Simulation summary

At the r2SCAN+rVV10 level, the band of the Si-N stretch of NH2 bonded to Si (mixed with the motion of the slab's own bonds; one mode per cell) at the reacting site after the step N-H* + SiMe3(NMe2) → N-SiMe3* + HNMe2 on β-Si₃N₄(10-10) covered with NH₂ (4.5 nm⁻²) and NH (4.5 nm⁻²) (cell area 1.3 nm²) (remark: the product may have lower forms) shows an average length of the bonds undergoing the stretching vibration of 1.726 Å, a bond-parallel Cartesian force constant k_∥ between the two bonded atoms of 19.9 eV/Å² and a contrib. of named motion to band of 69 %.